{"compound": "monoclinic hafnia", "system": "H-Mg pair (H(i)–Mg(Hf)), charge -1", "method": "r2SCAN", "remark": "such values missed their lab check, which had only other elements", "initial-state ΔBE(Hf 4f) vs. defect-free crystal (single atom at r = 2.9 Å from defect center) [eV]": -0.32, "initial-state ΔBE(Hf 4f) vs. defect-free crystal (single atom at r = 3.1 Å from defect center) [eV]": -0.10, "initial-state ΔBE(Hf 4f) vs. defect-free crystal (single atom at r = 3.3 Å from defect center) [eV]": -0.09, "initial-state ΔBE(Hf 4f) vs. defect-free crystal (single atom at r = 3.6 Å from defect center) [eV]": -0.37}